Calculated properties

Task: estimate the TASK on r²SCAN+rVV10 geometries result for 2H-MoS2:I (P63/mmc, [I] = 7.7×10²⁰ cm⁻³, 2.08% of S sites) (periodically doped bulk layered solid, neutral dopants, cell held at the pristine r2SCAN+rVV10 size and shape, no spin-orbit interaction) (remark: not checked against measurements; its carriers are neither clearly free nor bound).
Answer: energy of the conduction valley at K relative to the valley between Γ and K (undoped host) -0.072 eV